First-principles data

r2SCAN predicts that Sr2Pd3PtSb4 (strontium palladium platinum antimonide) (P-4m2) has a resistivity–mean free path product along the worst axis of 48.6 ×10⁻¹⁶ Ω m².